Simulation summary

Q: What does harmonic transition-state theory on optB88-vdW//rev-vdW-DF2 give for the reaction Ru(cod)(CO)3* + O* → Ru(cyclo[CCH2CH2CHCHCH2CH2CH])(CO)3* + OH* on Ru(0001) (cod: 1,5-cyclooctadiene) (remark: the same calculation in rev-vdW-DF2 missed its lab check on barriers; a ligand is bound by another atom than usual; only an estimate, as no saddle converged)?
A: The log10 of the forward rate constant in s⁻¹ (200 °C, per site at unit coverages) is -5.9, the log10 of the forward rate constant in s⁻¹ (300 °C, per site at unit coverages) is -2.3, the log10 of the forward rate constant in s⁻¹ (400 °C, per site at unit coverages) is 0.2 and the log10 of the backward rate constant in s⁻¹ (300 °C, per site at unit coverages) is -0.6.

Task: estimate the harmonic transition-state theory on rev-vdW-DF2 result for CH3C(O)2CC(C)O(a) → CH3C(O)O(a) + CC(C)O(a) on the molybdenum (110) surface (remark: this method missed its lab check on barriers).
Answer: log10 of the forward rate constant in s⁻¹ (200 °C) 7.2, log10 of the forward rate constant in s⁻¹ (300 °C) 8.3, log10 of the forward rate constant in s⁻¹ (400 °C) 9.1 and log10 of the backward rate constant in s⁻¹ (300 °C, per site at unit coverages) 6.9